With HSE06, we obtain for interstitial Cr in zinc-blende GeSi [F-43m] (ordered model, charge +1, 5 unpaired electrons) a nearest-neighbor Cr–Si distance (4 Si atoms) of 2.51 Å, a spring constant along the Cr–Si axis for each of the 4 nearest Si atoms of 4.2 eV/Å², a nearest-neighbor Cr–Ge distance (6 Ge atoms) of 2.81 Å and a spring constant along the Cr–Ge axis for each of the 6 nearest Ge atoms of 1.5 eV/Å².